DFT results

crystal, space group, system, functional, density of states within about 0.4 eV of the Fermi level [states/eV per atom]
rhombohedral Hf-V-Pt compound Hf2V3Pt, "R-3m, No. 166", "neutral Pt-on-vanadium antisite defect, simulation box of 24 atoms", rev-vdW-DF2, 0.935